First-principles data

| Crystal | Symmetry | System | Theory | Result |
|---|---|---|---|---|
| CaCuBi | Pnma | - | PBEsol+D3(BJ) | calculated bandgap 0.00 eV |
| As8 Hf2 Ni3 Zr2 | #115 | point defect Si<sub>As</sub> (site 3 of 4), 12.5% Si substitution | HSE06 | density of states within about 0.4 eV of the Fermi energy 0.302 states/eV per atom |
| Al2 Pt1 Rh1 | #123 | - | PBEsol+DMFT | largest paramagnetic-state d-shell local moment at long times 0.016 Bohr magnetons; maximum instantaneous local moment of a d shell 1.114 Bohr magnetons; quasiparticle mass renormalization 1.037 |
| HfZrCoAs | - | (100) film, about 10 Å thick (on the ordered crystal's own axes), with Sb for the outermost As | PBEsol | E<sub>vac</sub> − E<sub>F</sub> 4.20 eV |